{"formula": "α-alumina", "case": "Si-Zn pair (Si_Al–Zn_Al), charge +1, spin 1/2, about C1 symmetry, nucleus: Si with 6 O at 1.73 to 1.88 Å, part of the defect, 3.23 Å from the atom with the most spin", "xc": "r²SCAN on HSE06 geometries", "spin density integrated over the atom's Voronoi cell [electrons]": 0.000}
{"formula": "α-quartz silica", "case": "N-Na pair (N_O–Na_i), charge +1, spin 1/2, about C1 symmetry, nucleus: Si with 3 O at 1.60 to 1.61 Å and 1 N at 1.73 Å, 1.73 Å from the atom with the most spin", "xc": "r²SCAN on HSE06 geometries", "spin density integrated over the atom's Voronoi cell [electrons]": 0.001}